Zr2Ta3W (R-3m) | DFT-r2SCAN | avg. Bader charge (Zr) 1.30 e | avg. Bader charge (Ta) -0.37 e | avg. Bader charge (W) -1.49 e